With DFT (PBEsol), we obtain for Al2As7B2In4Sb (Cm) an energy of mixing from In2AlBAs4 and In2AlBSb4 in the Amm2 structure of 14.86 meV/atom. Calculations on Al2As3B2In4Sb5 (Imm2) with r2SCAN+rVV10 (remark: doubtful: it includes the strain energy of another functional's geometry) yield an energy of mixing from In2AlBAs4 and In2AlBSb4 in the Amm2 structure of 63.65 meV/atom.